Computed values

formula & symmetry & case & functional & result \\
\hline
RbLiWO4 & I-4, No. 82 & -1.2% strain applied along the [001] axis & LDA & energy relative to the unstrained cell 0.357 meV/atom; uniaxial stress, positive in tension -0.418 GPa \\
Ba2AlNbO6 & Fm-3m, No. 225 & +1.2% strain applied along the [111] axis & r2SCAN & energy relative to the unstrained cell 1.820 meV/atom; uniaxial stress, positive in tension 3.813 GPa \\
CsK2TlCl4 & P2/m & +0.8% biaxial strain in the (001) plane & r2SCAN & energy relative to the unstrained cell 0.276 meV/atom; mean in-plane stress, positive in tension 0.159 GPa \\
Sr3Ti2SnO9 & P-3m1, No. 164 & -3.6% uniaxial deformation along [11-20], cell otherwise fixed & SevenNet-l3i5 (machine-learned potential) & energy relative to the unstrained cell 15.49 meV/atom; uniaxial stress, positive in tension -11.17 GPa \\
BaSiO3 & R-3m & +1.2% biaxial strain in the (11-20) plane & rigid-ion Morse (force field) & energy relative to the unstrained cell 3.331 meV/atom; mean in-plane stress, positive in tension 3.557 GPa \\
K2CaIBr3 & Cm, No. 8 & +3% uniaxial deformation along [010], cell otherwise fixed & r2SCAN & energy relative to the unstrained cell 3.460 meV/atom; uniaxial stress, positive in tension 1.025 GPa \\
Sn2Ge3C & P3m1, No. 156 & under biaxial strain of +2.4% in the (10-10) plane & MACE-MPA-0 (machine-learned potential) & energy relative to the unstrained cell 7.827 meV/atom; mean in-plane stress, positive in tension 2.258 GPa \\
LiZrRhSn & F-43m, No. 216 & -2.25% biaxial strain in (001), no Poisson relaxation & SevenNet-l3i5 (machine-learned potential) & energy relative to the unstrained cell 15.70 meV/atom; mean in-plane stress, positive in tension -7.065 GPa \\
Ga3AlN2P2 & P3m1, No. 156 & +1.5% strain applied along the [11-20] axis & PET-OMat-S (machine-learned potential) & energy relative to the unstrained cell 1.480 meV/atom; uniaxial stress, positive in tension 1.991 GPa \\
VPbO2 & R-3m, No. 166 & +1% strain applied along the [11-20] axis & SevenNet-l3i5 (machine-learned potential) & energy relative to the unstrained cell 0.073 meV/atom; uniaxial stress, positive in tension 0.237 GPa \\
As2Se3 & P-3m1, No. 164 & under biaxial strain of +2.4% in the (0001) plane & optB86b-vdW & energy relative to the unstrained cell 9.193 meV/atom; mean in-plane stress, positive in tension 2.559 GPa \\
In5As4Sb & I-4m2 & +2.4% uniaxial strain along [001] & SOGGA & energy relative to the unstrained cell 2.346 meV/atom; uniaxial stress, positive in tension 1.108 GPa \\
beta-Mg2Si & - & +2.4% strain applied along the [001] axis & r2SCAN & energy relative to the unstrained cell 4.500 meV/atom; uniaxial stress, positive in tension 2.815 GPa \\
Nb2C & P-3m1, No. 164 & under biaxial strain of +1.6% in the (10-10) plane & SevenNet-0 (machine-learned potential) & energy relative to the unstrained cell 6.794 meV/atom; mean in-plane stress, positive in tension 4.618 GPa \\
AcSCl & F-43m, No. 216 & under biaxial strain of +0.5% in the (111) plane & PBEsol & energy relative to the unstrained cell 0.300 meV/atom; mean in-plane stress, positive in tension 0.374 GPa \\
K2NiF4-type Ca2SiO4 & - & under biaxial strain of +1% in the (100) plane & PET-OMat-S (machine-learned potential) & energy relative to the unstrained cell 2.009 meV/atom; mean in-plane stress, positive in tension 2.936 GPa \\
CdTe & - & under +2.25% shear between [001] and [110] & r2SCAN & energy relative to the unstrained cell 1.106 meV/atom; shear stress 0.446 GPa \\
Ga2AlBN4 & P-42m, No. 111 & under biaxial strain of +0.75% in the (001) plane & PBEsol & energy relative to the unstrained cell 1.095 meV/atom; mean in-plane stress, positive in tension 2.542 GPa \\
In3Ga2N4As & R3m & +2.25% uniaxial strain along [0001] & PET-OMAD-S (machine-learned potential) & energy relative to the unstrained cell 4.578 meV/atom; uniaxial stress, positive in tension 4.088 GPa \\
ZrSHCl & R3m, No. 160 & +2.4% strain applied along the [1-100] axis & PET-OMat-S+D3(BJ) (machine-learned potential) & energy relative to the unstrained cell 4.432 meV/atom; uniaxial stress, positive in tension 3.544 GPa \\
KAuO2 & Cmcm, No. 63 & +1.5% biaxial strain in (001), no Poisson relaxation & PET-OMAD-S (machine-learned potential) & energy relative to the unstrained cell 1.811 meV/atom; mean in-plane stress, positive in tension 0.964 GPa \\
Na2PdH6 & Fm-3m, No. 225 & +2% strain applied along the [001] axis & MS0 & energy relative to the unstrained cell 0.574 meV/atom; uniaxial stress, positive in tension 0.758 GPa \\
TaP & I4_1md, No. 109 & under biaxial strain of -1.6% in the (001) plane & HSE06 & energy relative to the unstrained cell 11.89 meV/atom; mean in-plane stress, positive in tension -8.118 GPa \\
Ba4SrO5 & I4/m, No. 87 & under +2.25% shear between [110] and [001] & MACE-MPA-0 (machine-learned potential) & energy relative to the unstrained cell 1.162 meV/atom; shear stress 0.788 GPa \\
SnSiO4 & Cmmm, No. 65 & under biaxial strain of -4.5% in the (001) plane & rigid-ion Morse (force field) & energy relative to the unstrained cell 67.77 meV/atom; mean in-plane stress, positive in tension -25.02 GPa \\
AlB5N6 & P3m1, No. 156 & +2.25% biaxial strain in (0001), no Poisson relaxation & PET-OMAD-S (machine-learned potential) & energy relative to the unstrained cell 16.91 meV/atom; mean in-plane stress, positive in tension 17.32 GPa \\
Pb4Se2STe & Cm, No. 8 & +2% strain applied along the [001] axis & r2SCAN & energy relative to the unstrained cell 1.128 meV/atom; uniaxial stress, positive in tension 0.571 GPa \\
GaSb & - & under +4.5% shear between [110] and [001] & MACE-MPA-0 (machine-learned potential) & energy relative to the unstrained cell 6.755 meV/atom; shear stress 1.607 GPa \\
Ti3Si4C7 & R3m, No. 160 & under biaxial strain of +2% in the (10-10) plane & PBEsol & energy relative to the unstrained cell 11.53 meV/atom; mean in-plane stress, positive in tension 7.918 GPa \\
GaPSSe3 & P1, No. 1 & under biaxial strain of +1.5% in the (001) plane & PBEsol & energy relative to the unstrained cell 0.590 meV/atom; mean in-plane stress, positive in tension 0.251 GPa \\
β-ZrSi & - & +1.2% strain applied along the [010] axis & PET-OMat-S (machine-learned potential) & energy relative to the unstrained cell 2.245 meV/atom; uniaxial stress, positive in tension 3.358 GPa \\
Cd5Hg2S6Se & Imm2, No. 44 & +2% uniaxial deformation along [100], cell otherwise fixed & Stillinger-Weber (force field) & energy relative to the unstrained cell 3.384 meV/atom; uniaxial stress, positive in tension 2.113 GPa \\